{"compound": "α-MoGe2", "system": "+3.6% uniaxial strain along [100]", "method": "PBEsol", "computed VBM–CBM gap [eV]": 0.00, "experimental value": "unstrained MoGe2 (phase not stated): band gap 0 eV (metallic, no gap)"}
{"compound": "ordered HfSnS3.5Se0.5", "space_group": "Cm, #8", "system": "+3% uniaxial strain along [001], other dimensions held", "method": "HSE06", "computed VBM–CBM gap [eV]": 0.76}
{"compound": "Ge2N2O", "space_group": "Cmc21", "method": "HSE06@PBE", "computed VBM–CBM gap [eV]": 3.96}
{"compound": "CdTe", "space_group": "P6422, #181", "method": "PBEsol", "computed VBM–CBM gap [eV]": 0.00, "experimental value": "CdTe (sphalerite, F-43m): band gap 1.5 eV (at Γ)"}